Simulation summary

Formula  Space group  Case  Functional  Remark  Result
amorphous In-Ga-Zn oxide (In:Ga:Zn = 2:1:3)  -  Zn atom (with a share of the trapped electrons; neighbours O at 1.92, 2.02 and 2.05 Å; nearest metal In at 2.55 Å; 6.4 Å from the defect) at an O vacancy holding one H (charge -1; as H on metal; the missing O was bonded to 3 In and 1 Zn; nearest metals In at 2.0 Å, Zn at 2.4 Å, In at 2.4 Å, In at 2.5 Å and Zn at 2.9 Å)  HSE06 ΔSCF on r2SCAN geometries  not checked against measurements; a learned potential made the glass; metals trap two of the electrons, and in HSE06 such forms are almost never as stable as charge +1; includes a lasting rearrangement of the glass; without the cell's charged background, about 0.2 eV higher per unit of positive charge  core-level Zn 2p binding-energy shift (relative to its element's mean in the defect-free film) 0.29 eV
amorphous In-Ga oxide (In:Ga = 1:2)  -  O atom (bonded to 1 In and 2 Ga at 1.85 to 2.06 Å), defect-free, quenched sample 5  HSE06 on r2SCAN geometries  such values missed their lab check; a learned potential made the glass  quadrupole coupling C_Q of ¹⁷O 6.96 MHz
amorphous gallium zinc oxide with an atomic Ga:Zn ratio of 5:1  -  O atom (bonded to 3 Ga; 2.58 Å from the defect) at interstitial H (charge -1; as H on metal; nearest metals Zn at 1.7 Å, Ga at 1.7 Å, Ga at 2.6 Å, Ga at 2.6 Å and Ga at 3.3 Å)  LAK on r2SCAN geometries  such values missed their lab check; a learned potential made the glass; usually not the lowest form at this charge  quadrupole coupling C_Q of ¹⁷O 6.30 MHz
formation of OOH* and H* from H₂O₂* on the Ir(111) slab with Cp preadsorbed at a surface density of 1.9 nm⁻²  -  1.61 nm² cell  optB88-vdW//rev-vdW-DF2  the same calculation in rev-vdW-DF2 missed its lab check on clean surfaces' barriers; the layer has a lower arrangement that the search missed; the clean surface's cell may differ in width  energy of the transition state less that on the clean surface, both relative to the gas -0.21 eV
Nb  Im-3m  Re on Nb's site  PBEsol  this method makes the host too soft in shear; a doubtful electronic state; this method missed its lab check  slope of the formation energy with tensile biaxial strain in the (110) plane 22 meV/%; slope of the formation energy with tensile strain under uniaxial stress along [100] 14 meV/%
GaN  -  defect pair of a Ga monovacancy and Sn incorporated on the Ga sublattice, charge 0, spin 1, about Cs symmetry, nucleus: N with 3 Ga at 1.92 to 1.93 Å, with the most spin, mean of 2 alike  HSE06  -  principal ¹⁴N hyperfine value (smallest in size) -0.84 MHz; principal ¹⁴N hyperfine value (middle in size) -0.97 MHz; principal ¹⁴N hyperfine value (largest in size) 57.5 MHz; core-polarization part of the isotropic ¹⁴N hyperfine coupling -19.9 MHz
SiI₂N(CH₃)₂* fragmentation step giving N(CH₃)₂* + SiI₂* on a Ti₅Si₃(0001) slab with an Si/Ti mixed termination  -  -  RPBE//rev-vdW-DF2  not checked against measurements; the program warned about an electronic state  reaction energy (each species adsorbed separately) -0.06 eV
an O vacancy near the interface of amorphous SiO2 on β-Ga2O3(-201)  -  5.8 Å into the amorphous SiO2 from interface 2, at a site bonded to 2 Si, Fermi level at the VBM of β-Ga2O3, against O2 molecules  r2SCAN  one site in one model; not checked against measurements  formation energy (charge 0) 6.04 eV
reduced-density amorphous InGaZnO₄ (ρ = 5.53 g cm⁻³)  -  Zn atom (bonded to 4 O; 3.47 Å from the defect) at an O vacancy with one H 4.3 Å away (charge +1; as H on metal; the missing O was bonded to 3 Ga and 1 Zn; the metals nearest to the vacant site are Ga at 2.1 Å, Zn at 2.2 Å, Ga at 2.4 Å, Ga at 2.5 Å and Ga at 3.1 Å)  HSE06 on r2SCAN geometries  such values missed their lab check; a learned potential made the glass; the structure isn't a minimum in HSE06; the sign means little, as η is near 1  quadrupole coupling C_Q of ⁶⁷Zn -19.4 MHz
monoclinic HfO₂  P2₁/c, monoclinic  defect pair of Mg incorporated on the Hf sublattice and In incorporated on the Hf sublattice, charge -1, atom: O with 1 O at 1.50 Å, 1 Mg at 2.06 Å and 1 Hf at 2.21 Å, 2.1 Å from the defect  r2SCAN  -  Bader charge of O (ground state) -0.74 e; change in the Bader charge of O (from the perfect crystal) 0.55 e
sphalerite (ZnS)  -  Zn monovacancy, net spin 1 μB at charge -1 and 0 μB at charge -2  DD-r2SCAN  one charge is never the lowest (negative U); such values missed their lab check  vertical emission energy if radiative (electron capture at charge -1) 2.37 eV; vertical photoionization energy (electron release from charge -2) 3.13 eV; vertical emission energy if radiative (hole capture at charge -2) 0.80 eV; vertical photoionization energy (hole release from charge -1) 1.57 eV
TaN  P6̄2m, hexagonal  vacancy-mediated migration of Be, on Ta's site, paired with a vacancy of Ta  optB86b-vdW on r2SCAN geometries  not checked against measurements; activation energies built on it missed their lab check  migration barrier (along [001]) 4.41 eV; upper bound on the migration barrier (in all three dimensions) 4.67 eV; top of the highest hop in which the guest moves (above the lowest guest-vacancy pair) 2.36 eV
C vacancy near the interface of SiO₂ on the (11̄00) face of 4H-SiC  -  2.0 Å into the 4H-SiC from interface 1, at a site bonded to 4 Si  r2SCAN  one site in one model; the defect moves or rebonds away from this site; the same calculation in HSE06 missed its lab check  effective correlation energy U (charge 0) 0.75 eV
amorphous indium gallium oxide with an atomic In:Ga ratio of 1:1  -  Ga atom (bonded to 4 O at 1.81 to 1.88 Å) (the higher in coupling of 2 such), defect-free, quenched sample 7  HSE06 on r2SCAN geometries  such values missed their lab check; a learned potential made the glass  quadrupole coupling C_Q of ⁷¹Ga 19.7 MHz
AuAl2  Fm-3m  Br migration by the interstitial mechanism, at the highest saddle for diffusion in three dimensions, Br next to 5 Al and 2 Au, host Al displaced off the lattice sites  r2SCAN  -  Bader charge of Br -0.81 e; Bader volume of Br 22.9 Å³
TiAl  P4/mmm, tetragonal  L10 structure, in biaxial tension in (100), equal strains in the plane, free along its normal  PBEsol  not checked against measurements  ideal biaxial strength (first peak of the true stress) 9.02 GPa; engineering biaxial strain at the peak stress 9.6 %
monoclinic ZrO₂  P2₁/c, monoclinic  Ca incorporated on the Zr sublattice, charge -1, spin 1/2, about C1 symmetry, nucleus: Zr with 7 O at 2.05 to 2.24 Å, 2.22 Å from the atom with the most spin  r2SCAN on HSE06 geometries  this charge is never the stable one; the isotropic part is numerically unsure by about 3 MHz; the isotropic part lacks core polarization; in a test radical the isotropic part was over 25% off the all-electron value  isotropic ⁹¹Zr hyperfine coupling a 9.21 MHz
amorphous indium zinc oxide with an atomic In:Zn ratio of 2:1  -  O atom (bonded to 4 In at 2.07 to 2.52 Å), defect-free, quenched sample 5  r2SCAN  such values missed their lab check; a learned potential made the glass; the sign means little, as η is near 1  quadrupole coupling C_Q of ¹⁷O -3.60 MHz; field-gradient asymmetry η 0.96
α-cristobalite SiO2(101) with 4.9 single silanols per nm²  -  band of the O-H stretch of weakly hydrogen-bonded OH bonded to Si (the higher in wavenumber of 2 such; 2 modes per cell) at the reacting site before the step O-H* + SiMe3(NEt2) → O-SiMe2(NEt2)* + CH4, 1.6 nm² cell  PBEsol  not checked against measurements  infrared intensity (per cell, field normal to the surface) 2.9 km/mol
Nb6 cluster on Pt(111)  -  lowest form found, unreacted with the surface  RPBE  the same calculation in r2SCAN+rVV10 missed its lab check  binding energy per atom against isolated adatoms (positive if bound) -0.49 eV; energy to detach one atom as an isolated adatom -0.59 eV; energy per atom relative to the bulk metal 0.35 eV; binding energy per atom against free atoms (positive if bound) 6.04 eV; energy to split into adsorbed clusters of 4 and 2 atoms -0.18 eV; energy to split into adsorbed clusters of 3 and 3 atoms -0.02 eV
amorphous indium gallium oxide with an atomic In:Ga ratio of 3:1  -  In atom (bonded to 6 O; 3.93 Å from the defect) at interstitial H (charge -1; as H on metal; nearest metals Ga at 1.6 Å, In at 2.3 Å, In at 3.0 Å, Ga at 3.4 Å and In at 3.5 Å)  r2SCAN  not checked against measurements; a learned potential made the glass; usually not the lowest form at this charge; includes a lasting rearrangement of the glass; without the cell's charged background, about 0.2 eV higher per unit of positive charge; with the core hole its sign may differ  initial-state In 1s binding-energy shift (relative to its element's mean in the defect-free film) -0.11 eV; initial-state In 1s binding-energy shift (relative to the same atom without the defect) -0.03 eV
HfZrO₄  Pc, monoclinic  defect pair of Si incorporated on the Hf sublattice and N incorporated on the O sublattice, polar orthorhombic phase, Hf and Zr in alternate (001) planes, charge 0, spin 1/2, on the O site with 2 Hf and 1 Zr at a mean 2.11 Å, about C1 symmetry, nucleus: N with 1 Si at 1.83 Å, 1 Hf at 2.25 Å and 1 Zr at 2.32 Å, part of the defect and with the most spin  r2SCAN on HSE06 geometries  this charge is never the stable one; in a test radical the isotropic part was over 25% off the all-electron value  isotropic ¹⁴N hyperfine coupling a 50.9 MHz; axial ¹⁴N hyperfine coupling b (A∥ = a + 2b) 38.5 MHz
gas-phase ligand exchange MoHCp(CO)3 + AlCl3 → MoCpCl(CO)3 + AlHCl2  -  -  PW6B95-D3(BJ)//ωB97X-D3(BJ)  not checked against measurements; the saddle lies below the separated products  activation enthalpy at 298 K (from separated reactants, singlet path) 59.7 kJ/mol
diamond(111) with each outermost C atom bearing one H  -  ordered monolayer of the alkyne C6H10 (C-H* + R-C≡CH → C-CH=CHR*, R = butyl)  rev-vdW-DF2  not checked against measurements; a small difference, which magnifies errors  reaction energy per added molecule (on going from 3.65 to 4.56 per nm², negative if favourable) -1.7 eV; reaction energy per added molecule (on going from 4.56 to 5.21 per nm², negative if favourable) -1.5 eV
V_O near the a-ZrO₂/a-Al₂O₃ interface  -  0.9 Å into the amorphous Al2O3 from interface 1  HISS  one site in one model; a metastable level in HSE06; includes a wider rearrangement of the stack; a lower structure may be missing; the same calculation in HSE06 missed its lab check  transition level above valence band of amorphous ZrO2 (+2/+1) 5.26 eV
bare anatase TiO2(101)  -  surface O atom (bonded to 2 Ti, and to Al of the adsorbate; 0.1 Å above the adsorbate-free surface's top heavy atom; one of 2 alike) beside the adsorbed product of the step AlMe2* → AlMe* + Me* (earlier: AlMe3 monomer dissociates at its bond to Me), coverage 0.86 per nm²  r2SCAN+rVV10  the product may have lower forms  shortest bond length O-Ti 1.96 Å; longest bond length O-Ti 2.00 Å; bond length O-Al (to the adsorbate) 1.78 Å
ZrF₄ in amorphous form  -  reaction Zr(NMe2)3* + F* → Zr vacancy + ZrF(NMe2)3(g) at a top Zr atom (originally bonded to 6 F), 1.39 nm² cell  r2SCAN+rVV10  not checked against measurements; a state may be metastable; one site of one small amorphous model  desorption energy of the etch product 3.32 eV
MgZn₃Se₄  P4̄3m, cubic  Au incorporated on the Zn sublattice, an ordered alloy  DD-RSH-CAM  a lower state may be missing; this method missed its lab check on levels  zero phonon line (electron capture at charge 0) 2.23 eV; relaxation energy (electron capture at charge 0) 0.27 eV; mean phonon energy (electron capture at charge 0) 24 meV; lower bound on the Huang Rhys factor (electron capture at charge 0) 11.1; classical barrier to nonradiative capture (electron capture at charge 0) 3.58 eV; emission peak if radiative (electron capture at charge 0) 1.96 eV
amorphous Ga-Zn oxide (Ga:Zn = 1:1)  -  Ga atom (bonded to 4 O; 3.91 Å from the defect) at an O vacancy holding two H (charge 0; as two H on metals; the missing O was bonded to 2 Ga and 1 Zn; nearest metals Ga at 1.7 Å, Ga at 2.9 Å, Ga at 3.1 Å, Zn at 3.6 Å and Ga at 3.7 Å)  r2SCAN  not checked against measurements; a learned potential made the glass; includes a lasting rearrangement of the glass; with the core hole its sign may differ  initial-state Ga 1s binding-energy shift (relative to its element's mean in the defect-free film) -0.15 eV; initial-state Ga 1s binding-energy shift (relative to the same atom without the defect) 0.10 eV
added helium atom in amorphous Ti₄₂Si₈N₅₀  -  mean over cells, no tunneling  r2SCAN + harmonic transition-state theory  not checked against measurements; a cell of the glass isn't fully settled; the settled glass's own saddles weren't calculated, which makes the barrier unsure; a most stable site has a host atom moved to another place, and a lower one may have been missed; mostly host atoms move at a saddle, so the prefactor is poor; for H in metallic glasses such barriers are mostly above the measured ones; a learned potential made the glass; may be off by several orders of magnitude  log10 of the diffusivity in m²/s (25 °C) -42.9; log10 of the diffusivity in m²/s (100 °C) -35.7; log10 of the diffusivity in m²/s (400 °C) -22.9
bare C-type In₂O₃(111)  -  band of the In-O stretch of O bonded to In and Mo (2 modes per cell) at the reacting site after the step MoO2Cl2 → MoO2Cl* + Cl*, 1.8 nm² cell  r2SCAN+rVV10  other bonds also changed, which the equation doesn't show; the product may have lower forms  mean length of the stretching bonds 2.277 Å
Ge₄SeS₃  P1̄, triclinic  C incorporated on the Ge sublattice, an ordered alloy, on the 2i site with 2 S + 1 Se neighbours at a mean 2.47 Å  r2SCAN+rVV10  -  distance from the C atom to its nearest neighbour, S (charge -1) 1.71 Å; displacement of the C atom from the lattice site (charge -1) 1.49 Å; distance from the C atom to its nearest neighbour, S (charge -2) 1.72 Å; displacement of the C atom from the lattice site (charge -2) 1.37 Å